Ga-site Ti (Ti_Ga) in GaSb (gallium(III) antimonide) (net spin moment: 1 μB for charge 0, 2 μB for charge -1) was studied in DD-r²SCAN (remark: such barriers missed their lab check, and real ones can be far lower), where its electron capture barrier Eb (classical, CCD, initial charge state q = 0) equals 0.17 eV, its Marcus barrier for electron capture in charge state 0 equals 0.17 eV and its Marcus activation energy for hole capture by the defect in charge state -1 equals 0.90 eV.
Within HISS, Li on Be's site in wurtzite BeO (P63mc) (net spin 2 μB at charge +1 and 1 μB at charge 0) (remark: such barriers missed their lab check, and real ones can be far lower) is found to have a classical h⁺ capture barrier (CCD curve crossing, q_initial = 0) of 0.13 eV.
Interstitial Si in 3C-SiC (F-43m) (net spin 1 μB at charge +1 and 0 μB at charge 0) was studied in DD-r²SCAN (remark: one charge is never the lowest (negative U); from an extrapolated curve; such barriers missed their lab check, and real ones can be far lower), where its classical h⁺ capture barrier (CCD curve crossing, q_initial = 0) equals 1.56 eV.
Within hybrid DFT (HSE06), Ga-site Ta (Ta_Ga) in GaAs (gallium monoarsenide) (net spin moment: 0 μB for charge +2, 1 μB for charge +1) (remark: from an extrapolated curve; such barriers missed their lab check, and real ones can be far lower) is found to have an electron capture barrier Eb (classical, CCD, initial charge state q = +2) of 2.33 eV.
A vacancy of O next to interstitial H in HfZrO4 (Pc) (on the O site with 1 Hf + 2 Zr neighbours at a mean 2.11 Å, net spin 0 μB at charge +1 and 1 μB at charge 0) was studied in hybrid DFT (HSE06) (remark: one charge is never the lowest (negative U); from an extrapolated curve; such barriers missed their lab check, and real ones can be far lower), where its electron capture barrier Eb (classical, CCD, initial charge state q = +1) equals 0.01 eV and its Marcus barrier for electron capture in charge state +1 equals 0.02 eV.
Within DFT (r2SCAN), Ga-site Os (Os_Ga) in GaP (gallium monophosphide) (net spin moment: 2 μB for charge -1, 3 μB for charge -2) (remark: the spin is unsure; such barriers missed their lab check, and real ones can be far lower) is found to have an electron capture barrier Eb (classical, CCD, initial charge state q = -1) of 0.00 eV and a Marcus barrier for electron capture in charge state -1 of 0.00 eV.
The vacancy–Ba complex (v_O–Ba_Hf) in m-hafnium(IV) oxide (O site surrounded by 3 Hf atoms averaging 2.08 Å away, m_tot(q = +2) = 0 μB, m_tot(q = +1) = 1 μB) was studied in DD-r²SCAN (remark: one charge is never the lowest (negative U); one vibration describes it poorly; the carrier changes its orbital on the way; from an extrapolated curve; such barriers missed their lab check, and real ones can be far lower), where its electron capture barrier Eb (classical, CCD, initial charge state q = +2) equals 0.01 eV and its Marcus barrier for electron capture in charge state +2 equals 0.13 eV.
Ti-site Pd (Pd_Ti) in rutile titanium(IV) oxide (net spin moment: 2 μB for charge +2, 1 μB for charge +1) was studied in HISS (remark: the same atoms are lower as another defect; depends on the cell's size; such barriers missed their lab check, and real ones can be far lower), where its electron capture barrier Eb (classical, CCD, initial charge state q = +2) equals 1.53 eV.
Within HISS, the Al–Al complex (Al_Ge–Al_Ge) in Ge (germanium) (net spin moment: 0 μB for charge 0, 1 μB for charge -1) (remark: a lower electronic state was found; the pair isn't bound at some charges; the carrier changes its orbital on the way; from an extrapolated curve; such barriers missed their lab check, and real ones can be far lower) is found to have an electron capture barrier Eb (classical, CCD, initial charge state q = 0) of 0.29 eV.
A vacancy of O in rutile SnO2 (P42/mnm) (net spin 0 μB at charge +2 and 1 μB at charge +1) was studied in hybrid DFT (HSE06) (remark: such barriers missed their lab check, and real ones can be far lower), where its classical h⁺ capture barrier (CCD curve crossing, q_initial = +1) equals 0.56 eV.
Within HISS, the K–C complex (Kᵢ–C_O) in low quartz (silicon(IV) oxide) (N↑ − N↓ equivalent to 2 μB at q = +1 and 1 μB at q = 0, higher-lying local minimum at q = 0) (remark: such barriers missed their lab check, and real ones can be far lower) is found to have an electron capture barrier Eb (classical, CCD, initial charge state q = +1) of 1.92 eV and a Marcus barrier for electron capture in charge state +1 of 1.49 eV.
The O–N complex (Oᵢ–N_Si) in Si (elemental silicon) (net spin moment: 1 μB for charge 0, 0 μB for charge -1) was studied in DD-r²SCAN (remark: such barriers missed their lab check, and real ones can be far lower), where its electron capture barrier Eb (classical, CCD, initial charge state q = 0) equals 0.00 eV, its Marcus barrier for electron capture in charge state 0 equals 0.00 eV and its Marcus activation energy for hole capture by the defect in charge state -1 equals 0.63 eV.
N on O's site next to interstitial H in bixbyite In2O3 (Ia-3) (net spin 1 μB at charge +1 and 0 μB at charge 0, in a metastable form at charge 0) was studied in hybrid DFT (HSE06) (remark: one charge is never the lowest (negative U); such barriers missed their lab check, and real ones can be far lower), where its electron capture barrier Eb (classical, CCD, initial charge state q = +1) equals 0.00 eV and its Marcus barrier for electron capture in charge state +1 equals 0.00 eV.
Within DFT (r2SCAN), the O–B complex (O_N–B_Si) in β-trisilicon tetranitride (P6₃/m) (at the N site with 3 Si neighbors (average distance 1.74 Å), spin moment 1 μB in the -1 charge state and 0 μB in the -2 charge state, with the -2 charge state in a metastable structure) (remark: one charge is never the lowest (negative U); the pair isn't bound at some charges; from an extrapolated curve; such barriers missed their lab check, and real ones can be far lower) is found to have a classical h⁺ capture barrier (CCD curve crossing, q_initial = -2) of 1.67 eV.
Within DD-r²SCAN, Mg on Ga's site next to a vacancy of Ga in β-Ga2O3 (C2/m) (on the Ga site with 4 O neighbours at a mean 1.84 Å and the Ga site with 6 O neighbours at a mean 2.00 Å, net spin 2 μB at charge -2 and 1 μB at charge -3, in a metastable form at charge -2) (remark: the pair isn't bound at some charges; an unsure charge correction; the host also self-traps holes; its two charges lie on unlike sites; from an extrapolated curve; such barriers missed their lab check, and real ones can be far lower) is found to have a classical h⁺ capture barrier (CCD curve crossing, q_initial = -3) of 0.42 eV.
Within DFT (r2SCAN), Cr on La's site in hexagonal La2O3 (P-3m1) (net spin 1 μB at charge +4 and 0 μB at charge +3) (remark: one charge would lose its carrier to a band; the host also self-traps holes; from an extrapolated curve; such barriers missed their lab check, and real ones can be far lower) is found to have a classical h⁺ capture barrier (CCD curve crossing, q_initial = +3) of 0.35 eV and a Marcus activation energy for hole capture by the defect in charge state +3 of 0.36 eV.